Simulation summary

compound & symmetry & method & result \\
\hline
HfZr$_2$SiO$_8$ & C2/m & MS2 & electron effective mass 0.72 electron masses \\
TlInBi$_2$ & P4/mmm & SevenNet-0 (machine-learned potential) & bulk modulus 33 GPa \\